Computed values

formula & space group & functional & result \\
\hline
Ag$_{2}$HgSnTeS$_{3}$ & Cm, #8 & r2SCAN+rVV10 & calculated band gap 0.1 eV \\
Ti$_{9}$O$_{2}$N$_{4}$(10$\bar{1}$2) surface & P$\bar{3}$c1, #165 & r²SCAN & work function 3.1 eV \\